Calculated properties

| crystal | space group | functional | result |
|---|---|---|---|
| Y₄Zn₅Ge₆ | Cmc2₁ | r²SCAN | stiffness matrix element C11 162 GPa; stiffness matrix element C12 58.4 GPa; stiffness matrix element C13 37.5 GPa; stiffness matrix element C22 147 GPa; stiffness matrix element C23 44.7 GPa; stiffness matrix element C33 154 GPa |
| BaPd₂F₈ | C2/m | r²SCAN shifted to the HSE06 gap | calculated absorption onset energy minus bandgap 0.09 eV; photon energy hν at the 10 per micron onset of direct absorption 3.34 eV; α at 589 nm (direct transitions only) 0.00 per μm; ideal solar cell efficiency for a 0.5 μm thick absorber with direct absorption only 2.2 % |